We ran HSE06 on substitutional magnesium on the titanium site (Mg_Ti) (site 2 of 2) in C4TaTi4V3 [R3m, #160] (1 in 8) and found that its density of states within about 0.4 eV of the Fermi level is 0.490 states/eV per atom.
We ran PBEsol on substitutional phosphorus on the carbon site (P_C) in C3OSc8Se3 [R-3m, #166] (1 in 6) and found that its substitution energy is -0.94 eV.